Ti$_{2}$Al$_{2}$CN (Imm2) | MACE-MPA-0 (machine-learned potential) | isotropic shear modulus μ (Hill approximation) 91.00 GPa | Hill-averaged Young's modulus 231.0 GPa | polycrystalline Poisson's ratio ν (Hill average) 0.269 | longitudinal acoustic velocity (polycrystalline average) 8.421 km s⁻¹ | S-wave velocity of the polycrystalline material 4.731 km s⁻¹ | θ$_{D}$ from elastic constants 685.3 K